Calculated properties

anti-Ruddlesden-Popper Ba4Sb2O in I4/mmm | r²SCAN+rVV10 shifted to the HSE06 gap | theoretical onset–gap separation (E_onset − E_gap): 0.02 eV | direct absorption onset at α = 10 μm⁻¹: 2.08 eV | optical absorption coefficient for vertical transitions at a wavelength of 589 nm: 10 per μm | photovoltaic efficiency limit of a 0.5 μm film from direct optical transitions: 31.8 %
BaAg2GaSn in Imm2, #44 | DFT (r2SCAN) | D(E_F) with spin-orbit interaction: 0.34 per eV per atom
Ca3AuSn3Bi2 in P-62m, #189 | r²SCAN+rVV10 | Au–Sn nearest-neighbor distance: 2.90 Å | Ca–Au nearest-neighbor distance: 3.15 Å | Sn–Bi nearest-neighbor distance: 3.22 Å
EuCuTeO6 in P-31c | hybrid DFT (HSE06) | theoretical band gap: 2.88 eV
CaAgF4 in I41/a, #88 | DFT (r2SCAN) | ⟨V_Bader⟩(Ag): 16.9 Å³ | ⟨V_Bader⟩(Ca): 11.2 Å³ | ⟨V_Bader⟩(F): 13.3 Å³
Sr2Mg2P3 in C2/m, #12 | DFT (r2SCAN) | elastic constant C46: -0.9 GPa
Li2CuHfO4 in I-4m2, #119 | DFT (r2SCAN) | electron mass m* in the basal (ab) plane: 2.0 m_0
Y2MgPtO6 in R3, #146 | DFT (r2SCAN) | ⟨q_Bader⟩(Y): 2.24 e | ⟨q_Bader⟩(Mg): 1.76 e | ⟨q_Bader⟩(Pt): 1.55 e | ⟨q_Bader⟩(O): -1.30 e
Ba2Pd12Bi7 in P-3, #147 | DFT (r2SCAN) | DOS at E_F: 0.51 per eV per atom
TlTbIn2Cl6 in R3, #146 | r²SCAN+rVV10 | energy separation ΔE to the next valence band: 0.30 eV
Li3SrMnN3 in R-3 | DFT (r2SCAN) | hydrostatic pressure coefficient of the energy gap: -9.5 meV/GPa | theoretical volumetric deformation potential of the energy gap: 0.82 eV | theoretical logarithmic volume derivative of the minimum direct bandgap: 0.60 eV | normalized volume derivative of the magnetic moment, (V/M)(dM/dV): 0.77 | hydrostatic bulk modulus: 86.4 GPa
TaV2MoO6 in R3, #146 | hybrid DFT (HSE06) | largest sphere-integrated V moment magnitude: 2.10 μ_B | largest sphere-integrated Mo moment magnitude: 1.59 μ_B
NaYMnWO6 in P21, #4 | hybrid DFT (HSE06) | theoretical E_g (direct): 3.45 eV | theoretical band gap with SOC: 3.33 eV
Ti13Fe2 in P-1 | DFT (r2SCAN) | total magnetic moment per atom: 0.00 μB/atom
Ru2MnGe in P4/mmm, #123 | DFT (r2SCAN) | unscreened Drude ħω_p: 3.67 eV | lowest bare plasma energy over all polarisations: 3.47 eV | lowest plasmon energy: 20.03 eV | α_s (opaque sample): 46 % | daylight transmittance of a 10 nm film: 21 % | energy width ΔE of the hyperbolic window: 0.00 eV
MnTeS in P2/m, #10 | r²SCAN+rVV10 | theoretical band gap: 0.00 eV